Computed values

Calculations on the etch step (*O)4Si + HCl(g) → (*O)3SiCl + *OH (HCl breaking the Si-O back bond) on bare siloxane-reconstructed α-quartz SiO2(0001) (in-plane cell area of 1.44 nm²) with r²SCAN+rVV10 (remark: the saddle may be that of another motion) yield a ΔZPE‡ (relative to the adsorbed state) of 0.10 eV and a zero-point vibrational energy (ZPVE) contribution to the transition state energy relative to isolated reactants of 0.13 eV.
Calculations on the reaction NH2* + H2O2 → OOH* + NH3 (surface group's replacement) on amorphous Si3N4 with 4.3 NH2 and 4.3 NH per nm² (simulation cell of area 1.16 nm²) with r²SCAN+rVV10 (remark: one patch of a glass that a learned potential made) yield a zero-point correction to the barrier height measured from the adsorbed reactants of 0.02 eV, a ZPE contribution to the barrier height measured from the separated reactants of 0.11 eV and a ZPE contribution to the adsorption energy of the intact reactant of 0.09 eV.